{"formula": "Mg₈B₅N₁₀I", "sg": "Imma", "case": "at 600 K", "xc": "DFT (r2SCAN)", "median free path ℓ of the phonons that carry heat [nm]": 13, "median heat-carrier speed [km s⁻¹]": 2.5, "median phonon lifetime (heat-carrying modes) [ps]": 4.8}
{"formula": "Sr2NF", "sg": "Fd-3m", "case": "at 300 K", "xc": "DFT (r2SCAN)", "median free path ℓ of the phonons that carry heat [nm]": 24, "median heat-carrier speed [km s⁻¹]": 2.8, "median phonon lifetime (heat-carrying modes) [ps]": 8.4}